At the DFT-PBEsol level, Pt substituting for Ir in Mn4IrCoSi2 in P-4m2 (1 in 4) shows a density of states within about 0.4 eV of the Fermi level of 0.667 states/eV per atom, a spin polarisation near the Fermi level of 73.68 %, a net spin moment of the cell of 25 μB and a largest spin moment on one atom of 2.691 μB.
According to AM05, Hf(Ta) in TaIr2Cu in P4/mmm (1 in every 8 substituted) (remark: doubtful: it includes the strain energy of another functional's geometry) has a substitution energy of -1.15 eV.
At the DFT-r2SCAN level, a neutral B interstitial in CaMg8Rh4 in C2/m (26-atom cell) shows a largest shift of a host atom of 0.508 Å.
At the PBEsol+D3 level, chalcopyrite silver aluminum sulfide in I-42d shows a shear modulus (Hill average) of 18.39 GPa, a Young's modulus (Hill average) of 51.23 GPa, an elastic constant C11 of 101.9 GPa, an elastic constant C12 of 71.65 GPa, an elastic constant C13 of 72.00 GPa and an elastic constant C33 of 85.87 GPa.
According to TM, As(Te) in HgZnSTe in P6_3mc (1 in every 8 substituted) (remark: doubtful: it includes the strain energy of another functional's geometry) has a substitution energy of 1.11 eV.
According to MACE-MPA-0 (machine-learned potential), the (101) surface of Ti5NiGa4 in P4/mmm (11.0 Å thick layer) has a surface energy of 1.98 J/m².
According to DFT (LDA), the (110) surface of In2GeTe in I-42d (4.5 Å thick layer) (remark: doubtful: it includes the strain energy of another functional's geometry) has a surface energy of 0.48 J/m².
According to DFT-HSE06, a neutral La vacancy (5-fold site) in La8As3P3N in R-3m (30-atom cell, from the pure elements) (remark: doubtful: it includes the strain energy of another functional's geometry) has a formation energy of 3.33 eV.
According to DFT-PBEsol, the (010) surface of Cs2SrZn2Se4 in C2/m (6.3 Å thick layer) has an electron affinity of 2.77 eV.
At the DFT-r2SCAN level, NbPt9Ga2 in P4/mmm shows a lattice constant a of 3.940 Å and a lattice constant c of 11.75 Å.
When BaSnO3 (Pm-3m) is measured, the band gap is 3.1 eV (perovskite). According to AM05, cubic perovskite barium stannate has a calculated band gap of 0.24 eV.
At the DFT-r2SCAN level, the (11-20) surface of CaCu2S2 in P-3m1 (3.8 Å thick layer) shows an ionization potential of 4.09 eV.
At the PET-MAD-S 1.6 (machine-learned potential) level, the (10-10) surface of HfTiN2 in P-3m1 (6.2 Å film) shows a surface energy of 2.81 J/m².
At the DFT-PBEsol level, the (001) surface of Lu5Ir2 in C2/c (3.5 Å film) shows a density of states within about 0.2 eV of the Fermi level of 0.967 states/eV per atom.
According to DFT-PBEsol, Ti2VSi3 in Amm2 has a bulk modulus of 161 GPa.
At the DFT-r2SCAN level, BaTa2Se3S3 in Cm shows a calculated band gap of 1.26 eV.
In experiments on NbB (Cmcm), the density is 7.5 g/cm³. At the DFT-r2SCAN level, NbB (niobium monoboride) in Fm-3m shows a lattice constant a of 4.609 Å, a density of 7.036 g/cm³, a mean distance to the nearest neighbour of 2.305 Å and a mean distance from Nb to its 6 nearest neighbours of 2.305 Å.
At the DFT-PBEsol level, BeZnSn2As4 in I-4 shows a volume of 23.4 Å³ per atom.
According to DFT-HSE06, P(O) (site 3 of 4) in Ba2VO4 in P2_1/c (1 in every 16 substituted) has a calculated gap between filled and empty levels of 2.057 eV, a net spin moment of the cell of 3 μB and a largest spin moment on one atom of 0.773 μB.
At the PET-OMat-S (machine-learned potential) level, Ru5Pt3Al8 in Pm-3m shows a bulk modulus of 196 GPa.
At the DFT (LDA) level, TaNb7 in I4/mmm shows a density of states within about 0.4 eV of the Fermi level of 1.426 states/eV per atom.
According to MS-PBEl, the (11-20) surface of RuPt in R-3m (8.1 Å thick layer) (remark: doubtful: it includes the strain energy of another functional's geometry) has a surface energy of 2.61 J/m².
According to DFT-r2SCAN, Ba3SrMg2Si4O14 in Cm has an energy of mixing from Ba2MgSi2O7 and Sr2MgSi2O7 in the P-421m structure of 1.248 meV/atom.
According to OFR2, a (110)-oriented film of W2PtPd3 (approximately 9 Å thick, indexed in the unit cell of the ordered structure) has a work function of 5.07 eV.
At the DFT-HSE06 level, the (11-20) surface of MgSc2Pd4Sn in R-3m (4.6 Å thick layer) (remark: doubtful: it includes the strain energy of another functional's geometry) shows a surface energy of 1.19 J/m².
According to WC, CSiGe2 in Pmn2_1 has a calculated band gap of 0.00 eV.
At the r²SCAN+D3(BJ)+SOC level, the (101) surface of MoPt5Cu4 in P4/mmm (5.4 Å thick layer) (remark: doubtful: it includes the strain energy of another functional's geometry) shows a surface energy of 2.53 J/m².
According to DFT (LDA), Hf2ZrS3Se3 in Cm has a calculated band gap of 0.49 eV.
At the DFT (LDA) level, a (010)-oriented film of Co2Pt2NiAl (slab thickness of about 7 Å, indexed in the ordered cell, Al atoms nearest the surface replaced with Cu) shows a work function of 5.11 eV.
According to DFT-HSE06, the (10-11) surface of Cr8Ru5 in R-3m (7.9 Å thick layer) has a density of states within about 0.2 eV of the Fermi level of 0.696 states/eV per atom.
At the GAM level, Sr(K) in KInH in R-3m (1 in every 8 substituted) (remark: doubtful) shows a substitution energy of 0.32 eV.
At the HISS level, the (100) surface of AuIn8 in I4/mmm (9.8 Å thick layer) (remark: doubtful: it includes the strain energy of another functional's geometry) shows a surface energy of 0.36 J/m².